{"formula": "Mo7Ag", "sg": "P4/mmm", "case": "neutral Mo vacancy (site 1 of 3), 32-atom cell, Mo-rich", "xc": "PET-OMat-S (machine-learned potential)", "defect formation energy [eV]": 1.71}
{"formula": "(0001) Au3Al2 surface", "sg": "No. 166", "case": "slab thickness = 10.3 Å", "xc": "OFR2", "density of states within about 0.2 eV of the Fermi level [states/eV per atom]": 0.296}
{"formula": "Ba2AuSi", "sg": "No. 160", "xc": "PBEsol", "volume [Å³/atom]": 37.2}
{"formula": "LaO", "case": "(110) film, about 10 Å thick", "xc": "HISS", "remark": "doubtful: this k-mesh is coarse for a metal", "work function [eV]": 2.31}
{"formula": "LiTaCoGa", "sg": "F-43m", "case": "(110) surface, 6.2 Å film", "xc": "r²SCAN+rVV10", "surface energy [J/m2]": 2.45}
{"formula": "manganese diboride (MnB2)", "sg": "No. 191", "case": "Ga_Mn defect, 1 of 8 replaced", "xc": "HISS", "remark": "not the ground state", "density of states within about 0.4 eV of the Fermi level [states/eV per atom]": 0.203, "spin polarisation near the Fermi level [%]": 52.27, "net spin moment of the cell [μB]": 24.75, "largest spin moment on one atom [μB]": 3.611}
{"formula": "ZrInTe", "sg": "No. 129", "case": "P_Te defect, 1 of 8 replaced", "xc": "SCAN+rVV10", "density of states within about 0.4 eV of the Fermi level [states/eV per atom]": 0.489}
{"formula": "(1 0 1) Pt2Ni3 surface", "sg": "No. 139", "case": "slab thickness = 5.3 Å", "xc": "r²SCAN", "mean distance to the nearest neighbour [Å]": 2.417, "distance between the film's outermost nuclei [Å]": 4.435, "shortest distance between two atoms [Å]": 2.283}